First-principles data

NiMg2S4 (Cmmm) was studied in TPSS (remark: doubtful: the gap is so narrow that the bands may be inverted), where its hole mass (harmonic mean over directions) equals 1.202 m_e.